Task: estimate the PBEsol result for GaAlAs2 (space group No. 156).
Answer: a 4.000 Å, lattice parameter c 6.587 Å, mass per unit volume 4.484 g/cm3 and mean NN distance 2.454 Å